First-principles data

PbZnO2 in P4mm, -1.2% uniaxial strain along [110] by rVV10 (remark: doubtful: it includes the strain energy of another functional's geometry) => strain energy 3.401 meV atom⁻¹
Sc5AlN6 in C2/m, +0.8% biaxial strain in the (001) plane by PBE => a-axis lattice constant 16.44 angstrom, length of lattice vector b 3.169 angstrom, c 5.444 angstrom, crystal density 4.173 g cm⁻³, mean nearest-neighbour distance 2.200 angstrom, smallest first-neighbour distance of scandium 2.207 angstrom
triclinic Ag1 Au2 Br8 Li1 in P-1, #2 by PBE+D3(BJ) => volume per atom 26.7 Å³ per atom
orthorhombic Al1 Hf1 Lu1 O5 in Amm2, #38, at 6 GPa by PBEsol => volume per atom 12.5 Å³ per atom
rhombohedral Li1 Na1 Nb2 O6 in R3, #146, +1.5% uniaxial strain along [0001] by LDA => hole conductivity effective mass (directional harmonic mean) 2.801 m0
cubic KGaO2 (potassium metagallate) in Fd-3m, #227, at 5 GPa by HSE06@PBE => theoretical smallest direct gap 4.262 eV
Ba2Zr2Se3Te3 in P-6m2 by PBE => E_f -1.37 eV/atom
Ta2NbN3 in P-62m by PET-OMAD-S (machine-learned potential) => volume per atom 11.3 Å³ per atom
IrFe in R-3m by LDA => crystal density 16.64 g cm⁻³, mean nearest-neighbour distance 2.571 angstrom, a-axis lattice constant 2.623 angstrom, c 12.46 angstrom, mean Fe-site bond distance (CN = 12) 2.597 angstrom
orthorhombic Hf2 Nb1 O8 Zr1 in Pmm2, #25, +1.2% uniaxial strain along [001] by PBEsol (remark: doubtful) => DOS within ~0.4 eV of E_F 0.258 states/eV per atom
cubic ordered Al0.25Ga0.75P in P-43m, #215 by PET-MAD-S 1.6 (machine-learned potential) => E_f -0.57 eV/atom
Li4ZrCO6 in C2 by PBE0 => theoretical smallest direct gap 6.987 eV
Zr3HfO8 in Pmm2, +3% uniaxial strain along [001], other dimensions held by RPBE => theoretical smallest direct gap 4.275 eV
orthorhombic Fe1 Si2 Zr1 in Immm, #71 by PBE => E_f -0.71 eV/atom
orthorhombic Hf2 Y1 Zr1 in Pmm2, #25, +3.6% uniaxial strain along [001] by PET-MAD-S 1.6 (machine-learned potential) => strain energy 10.60 meV atom⁻¹, axial stress under uniaxial loading (tensile positive) 3.617 GPa
BaGa2H2 in P-3m1, -3% uniaxial strain along [0001] by PET-MAD-S 1.6 (machine-learned potential) (remark: without LO-TO splitting) => highest optical phonon frequency at Γ 1483 cm^-1
tetragonal Ag1 Bi1 Br5 Cs2 I1 in I4mm, #107, at 2 GPa by PET-OMat-S (machine-learned potential) => volume per atom 36.2 Å³ per atom
trigonal Ga4 Ge1 Te7 in P-3m1, #164, -3% uniaxial strain along [1-100] by rev-vdW-DF2 => DOS within ~0.4 eV of E_F 0.454 states/eV per atom, axial stress under uniaxial loading (tensile positive) -0.885 GPa
tetragonal Ba1 Nb2 O6 Sr1 in P4/mmm, #123 by PBEsol (remark: doubtful) => volume per atom 13.2 Å³ per atom
orthorhombic Cd1 Cs1 F2 I1 in Pmmm, #47, -1% biaxial strain in the (001) plane by PET-OMat-S (machine-learned potential) => strain energy 0.998 meV atom⁻¹, average in-plane normal stress (+ tensile, − compressive) -0.586 GPa
tetragonal Ba1 Bi1 La1 in I4/mmm, #139 by PBE+D4 => DOS within ~0.2 eV of E_F 1.255 states/eV per atom
SnSSe, sheet by HSE06 => theoretical E_gap 1.69 eV
PtS2 (platinum disulphide), ultrathin sheet, +4% biaxial strain in its plane by r2SCAN => EA 4.82 eV
hexagonal TiSi (titanium monosilicide) in P63/mmc, #194 by PBEsol (remark: doubtful) => DOS within ~0.2 eV of E_F 0.557 states/eV per atom